First-principles data

Compound & Space group & Case & Method & Result \\
\hline
(11-20)-oriented RuTlF₆ surface & #166 & 7.7 Å thick film & LDA & CBM depth below vacuum 7.01 eV \\
(100)-oriented BaMoFeP₂ surface & #119 & 7.7 Å thick film & PBEsol & nearest-neighbor distance averaged over all atoms 2.495 Å; geometric slab thickness excluding atomic radii 5.807 Å; separation of the closest pair of atoms 2.224 Å \\